Computed values

[HSE06 hybrid DFT] Ti3Ta4NbC4 (space group P3m1), neutral antisite Ti on the Ta sublattice (site 3 of 4), 48-atom cell: electronic density of states near the Fermi level (within about 0.4 eV) = 0.449 states/eV per atom
[r²SCAN+rVV10] Ag7Al (space group P4/mmm), neutral vacancy on the Ag sublattice (site 3 of 4), 32-atom cell (remark: doubtful): electronic density of states near the Fermi level (within about 0.4 eV) = 0.296 states/eV per atom
[revTPSS] Ni7Ge (space group P-6m2), Co replacing Ni (site 1 of 3), 7.14% Co: electronic density of states near the Fermi level (within about 0.4 eV) = 1.230 states/eV per atom, spin polarisation of the electronic states near the Fermi level = -46.71 %, net magnetic moment of the simulation cell (spin only) = 6.753 Bohr magnetons, largest atomic spin magnetic moment = 1.875 Bohr magnetons
[r2SCAN meta-GGA] Mg2Ga (space group P-62m), Pb replacing Mg (13-fold site), 1 in 18 (remark: doubtful): electronic density of states near the Fermi level (within about 0.4 eV) = 0.313 states/eV per atom
[r2SCAN meta-GGA] NbRh5Si (space group P4/mmm), Au replacing Rh (11-fold site), 1 in 20: electronic density of states near the Fermi level (within about 0.4 eV) = 0.654 states/eV per atom
[HSE12s] TaNb4Fe (space group C2/m): electronic density of states near the Fermi level (within about 0.4 eV) = 0.849 states/eV per atom, spin polarisation of the electronic states near the Fermi level = -1.73 %, largest atomic spin magnetic moment = 3.433 Bohr magnetons
[DFT-LDA] TaN (space group P-62m), Ag substituting for Ta (3-fold site), 16.7% Ag: electronic density of states near the Fermi level (within about 0.4 eV) = 0.321 states/eV per atom
[HSE06 hybrid DFT] Fe5B2Si (space group Fmmm): electronic density of states near the Fermi level (within about 0.4 eV) = 0.285 states/eV per atom, spin polarisation of the electronic states near the Fermi level = -36.41 %, largest atomic spin magnetic moment = 2.796 Bohr magnetons
[DFT-LDA] Ca5Mg (space group P-6m2), Al replacing Mg, 1 in 4: electronic density of states near the Fermi level (within about 0.4 eV) = 1.160 states/eV per atom
[r2SCAN meta-GGA] Nb5GaSn2 (space group C2/c), neutral antisite Sn on the Ga sublattice, 32-atom cell: electronic density of states near the Fermi level (within about 0.4 eV) = 0.569 states/eV per atom
[DFT-LDA] Pd4Cu5 (space group Immm): electronic density of states near the Fermi level (within about 0.4 eV) = 0.625 states/eV per atom
[HSE06+D3(BJ)] ordered NbW0.5Mo0.5Se4 (space group P-6m2): electronic density of states near the Fermi level (within about 0.4 eV) = 0.333 states/eV per atom
[r2SCAN meta-GGA] MoMnGaN (space group P-3m1), neutral antisite Mn on the Ga sublattice, 32-atom cell: electronic density of states near the Fermi level (within about 0.4 eV) = 0.584 states/eV per atom, spin polarisation of the electronic states near the Fermi level = -26.76 %, net magnetic moment of the simulation cell (spin only) = 22.02 Bohr magnetons, largest atomic spin magnetic moment = 3.611 Bohr magnetons
[BLYP] MoRu5 (space group P-6m2): electronic density of states near the Fermi level (within about 0.4 eV) = 0.950 states/eV per atom
[DFT (PBEsol)] Ca2Pd3AuGa4 (space group P-4m2): electronic density of states near the Fermi level (within about 0.4 eV) = 0.510 states/eV per atom
[DFT (PBEsol)] ordered Ta1.5Nb0.5MnIn (space group I4/mmm): electronic density of states near the Fermi level (within about 0.4 eV) = 0.724 states/eV per atom, E_mix (ref. Nb2MnIn and Ta2MnIn, both P4/mmm) = -0.841 meV/atom
[HSE03] SrLaGa2 (space group P-1): electronic density of states near the Fermi level (within about 0.4 eV) = 0.646 states/eV per atom
[HSE06 hybrid DFT] In4Ga2As3Sb3 (space group Pm), neutral antisite Ga on the Sb sublattice (next to 4 In), 24-atom cell: electronic density of states near the Fermi level (within about 0.4 eV) = 0.126 states/eV per atom
[DFT (PBEsol)] EuBi2O4Br (space group P4/mmm), neutral antisite Eu on the Bi sublattice, 32-atom cell: electronic density of states near the Fermi level (within about 0.4 eV) = 0.845 states/eV per atom, spin polarisation of the electronic states near the Fermi level = 99.80 %, net magnetic moment of the simulation cell (spin only) = 30 Bohr magnetons, largest atomic spin magnetic moment = 6.203 Bohr magnetons
[r²SCAN+SOC] 1T-PtSe2 (space group P-3m1), Ir replacing Pt, 1 in 18: electronic density of states near the Fermi level (within about 0.4 eV) = 0.159 states/eV per atom
[AM05] IrGe4 (space group P3_121), Pt replacing Ge (site 2 of 3), 1 in 24: electronic density of states near the Fermi level (within about 0.4 eV) = 0.283 states/eV per atom
[WC] Sc2Pd4ZnIn (space group R-3m): electronic density of states near the Fermi level (within about 0.4 eV) = 0.541 states/eV per atom
[rev-vdW-DF2] Ti3Ir2Sn3 (space group P-62m): electronic density of states near the Fermi level (within about 0.4 eV) = 0.735 states/eV per atom
[optB88-vdW] SrPt2In2 (space group P-1), Pb substituting for In (4-fold site), 1 in 12: electronic density of states near the Fermi level (within about 0.4 eV) = 0.473 states/eV per atom